At the r²SCAN+D3 level, InZrSe2S(0001) [No. 164] shows a surface energy σ of 0.16 J m⁻².
At the PBEsol level, Ni3Be4Si2 [No. 160] shows a net magnetic moment μ of 0.00 μB per atom.
At the AMSET (on HSE06's bands) level, In2Al3BiSb4 [R3m] (wavelength: 940, thickness: 800, diameter: 10, bias: 2.8, gap: HSE06, bands: hse06) shows an electron mobility (μe) in the PD of 4815.3 cm² V⁻¹ s⁻¹ and a hole mobility in the photodiode of 1298.3 cm² V⁻¹ s⁻¹.
At the r2SCAN level, the (110) surface of Fe2Ni [I4/mmm] shows a workfunction of 4.71 eV.
At the r²SCAN, from the Fermi surface level, Pt2Au4Ga [No. 65] shows an average plasma frequency ωp of 3.87 eV.
According to r2SCAN, the (331) surface of Mg3ZnS4 [P-43m] has a surface energy σ of 0.82 J m⁻².
According to PBEsol, AlHf2TaO8(001) [No. 121] has a surface energy σ of 1.21 J m⁻².
According to r2SCAN, NaYMgTeSe2 [No. 160] has a calculated density of 4.18 g/cc, a decomposition energy ΔEd (compound minus competing phases) of 37 meV atom⁻¹ and a cohesive energy Ec of 4.03 eV per atom.